Computed values

With HSE, we obtain for indium copper oxide (In3CuO) (space group No. 127) (remark: doubtful: it includes the strain energy of another functional's geometry) a formation energy of -0.07 eV per atom.
Calculations on ScTe (space group P63/mmc) (+2% biaxial strain in the (0001) plane, other dimensions held) with LDA yield a density of states within about 0.2 eV of the Fermi level of 0.562 states/eV per atom, an energy relative to the unstrained cell of 9.152 meV/atom and a mean in-plane stress, positive in tension of 2.956 GPa.
Calculations on Zr2CoRuSi2 (space group C2/m) with HISS yield a volume of 15.1 Å³ per atom.
With GGA-PBEsol, we obtain for In2Al5P5As2 (space group R3m) an electron effective mass of 0.36 electron masses.
Calculations on intermetallic YPd2 (space group No. 227) with GGA-PBEsol yield a shear modulus (Hill average) of 50.14 GPa, a Young's modulus (Hill average) of 134.2 GPa, an elastic constant C11 of 182.8 GPa, an elastic constant C12 of 115.8 GPa, an elastic constant C44 of 65.75 GPa and a Poisson's ratio (Hill average) of 0.338.
Calculations on lutetium copper oxide (LuCuO3) (space group No. 221) with r²SCAN yield a bulk modulus of 212 GPa.
Calculations on CoIn2TiO6 (space group R3) with r²SCAN yield a magnetic moment of 0.30 μB per atom.
Calculations on H2InCl5 (space group P1) (on the lattice of H2GaCl5) with LDA (remark: doubtful) yield a hole mass (harmonic mean over directions) of 2.198 m_e.
Calculations on magnesium cadmium zinc sulfide (MgCd3Zn2S6) (space group No. 156) (-3% biaxial strain parallel to (11-20)) with revM06 yield a computed smallest direct gap of 3.976 eV.
With r²SCAN, we obtain for RhPt3Pd2 (space group P4/mmm) a volume of 14.9 Å³ per atom.
With vdW-DF-cx, we obtain for intermetallic TiMn2Pt (space group No. 123) (spiral magnetic structure, 90° turn angle) a magnetic moment of 0.00 μB per atom.
Calculations on calcium magnesium lead phosphide (CaMgPb2P4) (space group No. 82) with HSE yield a computed band gap of 1.16 eV.